Sc$_{3}$BSe$_{6}$ [Cmc2$_{1}$, no. 36] by r²SCAN -> formation energy -1.4 eV per atom
CsCuCdO₂ [P2/c] by r²SCAN -> hole mass (at 2° from c) 1.6 m_e, hole mass (along b) 2.4 m_e, hole mass (at 2° from the normal to the bc plane) 10 m_e